Computed values

formula, system, theory, remark, net Bader charge of the hafnium atom in the ground state [e], "final-state partial charge on Hf from Bader analysis, including the charge of the core hole [e]"
bare m-HfO₂(1̄11) surface, "surface Hf atom (bonded to 6 O, and to N of the adsorbate; 1.2 Å below the adsorbate-free surface's top heavy atom) beside reacted SiMe3(NHSiMe3) (split into C3H9Si (on O) and C3H10NSi (on Hf)), coverage 0.76 per nm²", r2SCAN on r2SCAN+rVV10 geometries, other products may be lower, 2.61, 2.73